When thermal ALD of MoSi2 on Mo/Si-terminated tetragonal MoSi2(110) from Mo(N(CH3)2)4, then Si2H6 (doses: 10 Pa for 2 s then 100 Pa for 10 s, with 5 s purges) is calculated with a mean-field microkinetic model on r²SCAN+rVV10//rev-vdW-DF2 (worse than guessing on published processes) (remark: this model missed its lab check; growth from the precursor alone may be false; the model has no sink for the precursor's carbon, so any that stays limits growth; saturation is unsure, as dense layers rebuild the surface; no growth of MoSi2, with solid C favoured; that may be false, as this functional puts deposition too far uphill; the precursor alone deposits more if its residues can form a compound), the net Mo loading per cycle at T = 400 °C is 0.040 atoms/nm² and the net Si loading per cycle at T = 400 °C is 0.079 atoms/nm².
We ran harmonic transition-state theory on optB88-vdW//rev-vdW-DF2 on the elementary step CH$_{3}$OH* + I* ⟶ CH$_{3}$O* + HI* on I-precovered Mo(321) at 5.4 I per nm² (surface cell area 1.11 nm²) (remark: the same calculation in rev-vdW-DF2 missed its lab check on clean surfaces' barriers) and found that its base-10 logarithm of the per-site forward rate constant in s⁻¹ at 200 °C and unit coverages is 9.3, its base-10 logarithm of the per-site forward rate constant in s⁻¹ at 300 °C and unit coverages is 9.9, its base-10 logarithm of the per-site forward rate constant in s⁻¹ at 400 °C and unit coverages is 10.4 and its common logarithm of the rate constant of the back reaction in s⁻¹ per site, at 300 °C and unit coverages is 8.9.
We ran rev-vdW-DF2 on N* on clean IrO$_{2}$(110) (coverage of 0.83 × 10¹⁴ cm⁻²) (remark: the thin slab distorts; at best metastable, as a reacted form is lower in r2SCAN+rVV10; a bond of the surface opens) and found that its minimum N-Ir distance between adsorbate N and surface Ir is 1.89 Å.
We ran r²SCAN with HSE06 band edges on Ir on Zn's site in MgZnO2 in Pmc21 (an ordered alloy, with the pure elements as reservoirs) (remark: not checked against measurements) and found that its defect formation energy at mid-gap is 4.83 eV and its defect charge state q (E$_{F}$ at midgap) is 1 e.
We ran r²SCAN on a Si-on-C antisite neighboring a vacancy on the C sublattice ($\mathrm{Si_{C}}$–$\mathrm{V_{C}}$) in 4H-SiC (4H polytype, charge +1, C1 symmetry, local vibrational mode: the highest of 2, in a phonon gap) and found that its fractional contribution of the defect's silicon atom to the kinetic energy of the mode is 0.43, its proportion of the vibrational mode's kinetic energy localised on the silicon neighbour with the greater share among the 2 at 2.16 Å from the defect's silicon is 0.24, its kinetic energy distribution (KED) fraction of the mode for Si at 2.16 Å from the defect Si (lower-share atom of 2) is 0.16 and its tilt of the defect Si atom's oscillation direction away from the c-axis is 27 degrees.
We ran transition-state theory on r²SCAN+rVV10 on a single Zr adatom on bare CoSi2(111), ending in a Si-Co-Si trilayer (remark: this method missed its lab check on barriers) and found that its surface-diffusion hop rate per path, lowest-barrier direction, 25 °C is 5.7e-16 s⁻¹, its surface-diffusion hop rate per path, lowest-barrier direction, 100 °C is 2.4e-10 s⁻¹, its surface-diffusion hop rate per path, lowest-barrier direction, 250 °C is 0.00060 s⁻¹ and its surface-diffusion hop rate per path, lowest-barrier direction, 400 °C is 2.1 s⁻¹.
When an In atom (bonded to 5 O; 3.52 Å from the defect) at interstitial H (charge -1; as H on metal; nearest metals In at 1.8 Å, In at 2.1 Å, In at 2.3 Å, In at 2.8 Å and In at 3.5 Å) in amorphous In-Ga mixed oxide with a molar In-to-Ga ratio of 3:1 is calculated with HSE06 on r²SCAN geometries (remark: such values missed their lab check, which had only other elements; a learned potential made the glass; usually not the lowest form at this charge), the quadrupole coupling constant C_Q of ¹¹⁵In is 249 MHz.
We ran LAK on r²SCAN geometries on a Ga atom (with a share of the trapped electrons; neighbours O at 1.85, 1.88 and 1.97 Å; nearest metal Ga at 2.65 Å; 1.42 Å from the defect) at an O vacancy (charge 0; the missing O was bonded to 2 Ga and 1 Zn; nearest metals Ga at 1.4 Å, Ga at 1.5 Å, Zn at 2.1 Å, Zn at 3.1 Å and Ga at 3.1 Å) in amorphous Ga-Zn mixed oxide with a molar Ga-to-Zn ratio of 2:1 (remark: such values missed their lab check; a learned potential made the glass) and found that its nuclear quadrupole coupling constant C_Q of ⁷¹Ga is 22.3 MHz and its electric field gradient asymmetry parameter is 0.26.
We ran optB88-vdW//rev-vdW-DF2 on the reaction Co(tmeda)Cl2* + Si(CH3)3* → Co(tmeda)Cl* + SiCl(CH3)3* on Co(0001) (tmeda: tetramethylethylenediamine) (remark: this method puts whole depositions too far uphill; a bond is so stretched that an adsorbate may be little more than its pieces; a pose with a barely broken bond is lower) and found that its Δ$_{r}$E for separately adsorbed species is 0.64 eV.
We ran HSE06 ΔSCF on an In atom (bonded to 5 O at 2.02 to 2.15 Å; 4.2 Å from the defect's centre; 4.7 Å into the amorphous InGaZnO4 from the interface) at interstitial O (charge +1; spin moment 1 μB; 2.7 Å into the amorphous InGaZnO4 from the interface) in a stack of amorphous InGaZnO$_{4}$ capped with amorphous SiO$_{2}$ (remark: atoms' shifts narrowly missed their lab check; one small model of the interface; the mean of any spin-split line; includes a wider rearrangement of the stack) and found that its E$_{B}$(In 3d, with defect) − E$_{B}$(In 3d, same atom without defect) is 0.15 eV.
We ran ωB97M-V/SMD//B3LYP-D4 with 12 explicit outer waters on the reaction [Fe(C$_{2}$H$_{3}$N$_{3}$)$_{2}$(H$_{2}$O)$_{4}$]³⁺ ⇌ [Fe(C$_{2}$H$_{3}$N$_{3}$)$_{2}$(OH)(H$_{2}$O)$_{3}$]²⁺ + H⁺ in aqueous solution (ligand, in any protonation state: 1,2,4-triazole) (remark: this method missed its lab check; the method's mean absolute error on like measurements is 1.6 log units) and found that its −log K$_{a}$ at 25 °C is -1.5 and its standard Gibbs free energy change for the reaction at 25 °C is -8.3 kJ mol⁻¹.
When one Br atom on free-standing 1H-MoS$_{2}$ monolayer doped with one O on an upper-face S site is calculated with r²SCAN+rVV10 (remark: bonds of the sheet break open; new bonds form within the sheet; the atom probably desorbs more easily than it passes), the zero-point correction to the barrier to pass through the sheet from where it lands (from above) is 0.02 eV.
We ran HISS on Na substituting for Ga ($\mathrm{Na_{Ga}}$) in monoclinic Ga$_{2}$O$_{3}$ (Ga site, CN = 6 (O), d$_{avg}$ = 2.00 Å, M = 1 μB (q = -1), 0 μB (q = -2)) (remark: such barriers missed their lab check, and real ones can be far lower) and found that its classical electron-capture energy barrier from the crossing of the configuration-coordinate curves, initial charge -1 is 0.58 eV and its electron capture barrier from Marcus theory (initial charge state -1) is 0.64 eV.
We ran PBEsol + Landauer transport on Ti_Sc at the Σ3 (112)[1-10] STGB in L1₂ Al$_{3}$Sc (solute coverage 1.22 atoms/nm²) (remark: the same calculation in r2SCAN missed its lab check on pure metals' clean boundaries; may not be converged) and found that its change in specific resistance relative to the clean grain boundary is 0.040 fΩ m², its area-specific resistance is 1.77 fΩ m², its average probability of electron reflection is 50.0 % and its conductance per area from the Landauer formula is 0.2822 ×10¹⁵ S/m².
When a threefold-coordinated Ga atom with one dangling bond and three N neighbours, near the interface between SiO$_{2}$ and the polar faces of GaN (0.7 Å into the GaN from interface 1, the Ga face, (0001), of GaN against SiO2, total charge 0, reaction: among the atoms of Ga-H + HCl, a step that breaks Ga-H and O-H and forms Ga-Cl and H-H) is calculated with RPBE (remark: one path at one site in one model; a more direct path may be much lower; not checked against measurements), the energy of the transition state with respect to a lone neutral passivated site and a free HCl molecule is 0.84 eV.
We ran PBEsol on the band of the O-H stretch of weakly hydrogen-bonded OH bonded to Si (the highest in wavenumber of 3 such; one mode per cell) at the reacting site after the step Hf-O-H* + TiCl4 → Hf-O-TiCl3* + HCl (earlier: HfCl4 binds at O-H and loses Cl as HCl, then H2O replaces the grafted group's Cl with OH, releasing HCl (three times)) on (101)-oriented alpha-cristobalite SiO$_{2}$ with 4.9 Q3 Si-OH surface sites per nm² (cell area 1.6 nm²) (remark: the product may have lower forms) and found that its mean length of the bonds involved in the stretch is 0.977 Å.
We ran RPBE on rescaled r²SCAN geometries on a free-standing (001) nanofilm (thickness 1.11 nm) of orthorhombic NiSi in Pnma, orthorhombic (16 atomic planes, both sides ending in Si 0.59 Å above the adjacent Ni plane as cut, ordered O overlayer adsorbed on the upper side at 5.9 atoms nm⁻², current in the [100] direction at 300 K) (remark: not checked against measurements) and found that its ballistic conductance per unit width for a Fermi level shift of -0.2 eV is 6.17 G₀/nm, its ballistic conductance per unit width for a Fermi level shift of -0.1 eV is 6.90 G₀/nm, its ballistic conductance per unit width for a Fermi level shift of +0.1 eV is 6.54 G₀/nm and its ballistic conductance per unit width for a Fermi level shift of +0.2 eV is 7.01 G₀/nm.
When an O atom (neighbours Ga at 1.91 Å (which has 5 O), In at 2.04 Å (5 O), In at 2.07 Å (5 O); 3.92 Å from the defect) at an O vacancy (charge +2; the missing O was bonded to 3 In and 1 Ga; nearest metals Ga at 1.8 Å, In at 2.1 Å, In at 2.1 Å, In at 2.6 Å and Ga at 3.8 Å) in amorphous In-Ga mixed oxide with a molar In-to-Ga ratio of 2:1 is calculated with r²SCAN (remark: such values missed their lab check; a learned potential made the glass; includes a lasting rearrangement of the glass), the ¹⁷O QCC (C_Q) is 5.09 MHz and the electric field gradient asymmetry parameter is 0.75.
We ran r²SCAN+rVV10//rev-vdW-DF2 on N$_{2}$O on Ru(0001) precovered with C(CH2)3 (trimethylenemethane) at 2.9 per nm² (1.02 nm² cell, tmm: trimethylenemethane) (remark: the same calculation in rev-vdW-DF2 missed its lab check on clean surfaces) and found that its energy of adsorption (negative = exothermic) is -1.31 eV.
When the gas-phase reaction Rh(Me-amd)3 + H2 → RhH(Me-amd)2 + HMe-amd (Me-amd: N,N'-dimethylacetamidinato) is calculated with transition-state theory on ωB97M-V//PBE0-D3(BJ) (remark: not checked against measurements; oxidative addition wasn't searched), the lg(k′/s⁻¹) at 400 °C and 100 Pa coreactant partial pressure, pseudo-first-order is -2.8.
When the reaction Ti(NMe2)4 → Ti(NMe2)3* + NMe2* (dissociative adsorption) on bare Ge(100), with buckled dimers (p(2×2)) (1.28 nm² cell) is calculated with HSE06-D3(BJ)//r²SCAN+rVV10 (remark: r2SCAN+rVV10 missed its lab check on barriers; a higher saddle may lie on the way; the saddle covers only a later part of the step; the saddle covers only part of the step), the energy barrier of the reverse step is 0.54 eV.
We ran r²SCAN ΔSCF on a Ti atom (bonded to 5 N at 2.04 to 2.14 Å; 2.2 Å from the defect's centre; 2.3 Å into the electrode from the electrode's outer plane that the polarization points towards) at an N vacancy (3.5 Å into the electrode from the electrode's outer plane that the polarization points towards) in a stack of orthorhombic Hf$_{0.5}$Zr$_{0.5}$O$_{2}$ thin film between (111)-oriented TiN electrodes, with 5.6 additional oxygen atoms per square nanometer (remark: atoms' shifts narrowly missed their lab check; one small model of the interface; the oxide has a head-to-head domain wall) and found that its Ti 2p3/2 XPS peak position in binding energy (E$_{F}$ = 0, calibrated to one measured peak) is 454.87 eV and its ΔBE of Ti 2p (reference: mean line inside the electrode, defect absent) is -0.28 eV.
We ran ωB97M-V//ωB97X-D3(BJ) on the gas-phase acac-for-silyl exchange Pt(acac)2 + SiHCl$_{3}$ → Pt(SiCl$_{3}$)(acac) + Hacac (Hacac: acetylacetone (enol), acac: acetylacetonate) (remark: not checked against measurements; an atom bridges the metal and another atom in the product) and found that its reaction enthalpy ΔH$_{r}$ (298 K) is 42.6 kJ mol⁻¹, its reaction Gibbs energy Δ$_{r}$G at 100 °C and 1 bar is 28.9 kJ mol⁻¹, its reaction Gibbs energy Δ$_{r}$G at 200 °C and 1 bar is 25.5 kJ mol⁻¹, its reaction Gibbs energy Δ$_{r}$G at 300 °C and 1 bar is 22.1 kJ mol⁻¹ and its reaction Gibbs energy Δ$_{r}$G at 400 °C and 1 bar is 18.8 kJ mol⁻¹.
We ran PBEsol ΔSCF on r²SCAN+rVV10 geometries on an O atom (in C2H3O; bonded to C, and to Pt of the surface) of reacted acetic acid (split into C2H3O (on O and Pt) and OH (on Pt)) on Pt(111) slab with a p(2×2) array of O adatoms in threefold fcc positions (¼ monolayer) (coverage 0.94 × 10¹⁴ cm⁻²) (remark: other products may be lower) and found that its BE(O 1s) relative to the Fermi edge with single-line experimental calibration is 530.97 eV.
When AlI4 adsorbed on Al/Cu-terminated θ-CuAl2(101) is calculated with r²SCAN+rVV10//rev-vdW-DF2 (remark: the same calculation in rev-vdW-DF2 missed its lab check), the formation energy referenced to solid Al and gas-phase HI and H$_{2}$ is -5.70 eV.
We ran r²SCAN on an O atom (bonded to 1 In and 3 Zn; 2.97 Å from the defect) at an O vacancy with one H 2.6 Å away (charge -1; as H on metal; the missing O was bonded to 2 In and 2 Zn; the metals nearest to the vacant site are In at 1.6 Å, In at 1.9 Å, Zn at 2.6 Å, Zn at 2.7 Å and Zn at 2.9 Å) in amorphous oxide with a metal composition of In:Ga:Zn = 5:1:6 (remark: not checked against measurements; a learned potential made the glass; it may ionize in a larger cell; metals trap two of the electrons, and in HSE06 such forms are almost never as stable as charge +1; without the cell's charged background, about 0.2 eV higher per unit of positive charge; with the core hole its sign may differ) and found that its O 1s BE shift (initial state only) vs. mean O BE of the defect-free film is -0.29 eV and its change in the atom's initial-state O 1s binding energy on introducing the defect is -0.29 eV.
We ran r²SCAN on an In atom (with a share of the trapped electrons; neighbours O at 2.15, 2.16, 2.19, 2.39 and 2.43 Å; nearest metal In at 2.84 Å; 3.07 Å from the defect) at interstitial H (charge -1; as a hydroxyl; nearest metals Zn at 2.7 Å, In at 2.7 Å, In at 3.1 Å, Zn at 3.2 Å and Ga at 3.3 Å) in amorphous In-Ga-Zn oxide (In:Ga:Zn = 1:4:1) (remark: not checked against measurements; a learned potential made the glass; metals trap two of the electrons, and in HSE06 such forms are almost never as stable as charge +1; without the cell's charged background, about 0.2 eV higher per unit of positive charge; with the core hole its sign may differ) and found that its In 1s BE shift (initial state only) vs. mean In BE of the defect-free film is 0.28 eV and its change in the atom's initial-state In 1s binding energy on introducing the defect is 0.58 eV.
We ran RPBE//rev-vdW-DF2 on the Langmuir–Hinshelwood step RuCl4* + H* → RuCl3* + HCl* on H-precovered (16.7 H per nm²), Al-terminated RuAl(100) (1.07 nm² surface supercell) (remark: the barrier may be too high, as the path starts above the reactants' lowest state; the layer rearranges into a higher form than its reference, and a lower one may exist; only an estimate, as no saddle converged; the clean surface's value is doubtful; further bonds break past the saddle) and found that its E$_{TS}$(covered) − E$_{TS}$(clean), both relative to the gas phase is 1.81 eV.
We ran r²SCAN on an In atom (with a share of the trapped electrons; neighbours O at 2.05, 2.16, 2.20, 2.31 and 2.42 Å; nearest metal Zn at 2.98 Å; 2.14 Å from the defect) at an O vacancy with one H 3.4 Å away (charge -1; as H on metal; the missing O was bonded to 1 In, 1 Ga and 2 Zn; the metals nearest to the vacant site are In at 1.4 Å, In at 2.1 Å, In at 2.1 Å, Zn at 3.0 Å and Ga at 3.4 Å) in amorphous oxide with a metal composition of In:Ga:Zn = 4:2:3 (remark: such values missed their lab check, which had only other elements; a learned potential made the glass; metals trap two of the electrons, and in HSE06 such forms are almost never as stable as charge +1) and found that its quadrupole coupling constant C_Q of ¹¹⁵In is -213 MHz and its electric field gradient asymmetry parameter is 0.36.
We ran r²SCAN ΔSCF on an O atom (neighbours Zn at 2.03 Å (which has 4 O), In at 2.17 Å (5 O), In at 2.18 Å (5 O), In at 2.31 Å (5 O)) in amorphous In-Zn mixed oxide with a molar In-to-Zn ratio of 2:1 (pristine, quenched model 4) (remark: not checked against measurements; a learned potential made the glass) and found that its XPS chemical shift ΔE$_{b}$ of the O 1s level relative to its mean in the defect-free film is 0.55 eV.
We ran r²SCAN on vacancy-mediated migration of Ag in trigonal Ni$_{2}$Al$_{3}$ in P-3m1, trigonal (replacing aluminum, with an aluminum-site vacancy as its partner) (remark: not checked against measurements; an upper bound; activation energies built on it missed their lab check) and found that its barrier to migration parallel to the (001) plane is 0.99 eV, its upper bound on the 3D migration barrier is 1.68 eV and its energy of the highest solute–vacancy exchange transition state above the lowest-energy solute–vacancy pair is 0.83 eV.
We ran optB86b-vdW on r²SCAN geometries on $\mathrm{Sn_{i}}$ migration in cubic Mo$_{3}$Si in Pm-3n, cubic (remark: not checked against measurements) and found that its barrier to long-range 3D migration is 3.17 eV, its formation energy of the highest transition state for Sn migration, referenced to bulk Sn is 10.42 eV, its relative energy of the true interstitial configuration, referenced to the most stable configuration with the atom on a host site is 1.95 eV and its E$_{m}$ for the direct interstitial mechanism, solute never residing on a host site is 1.24 eV.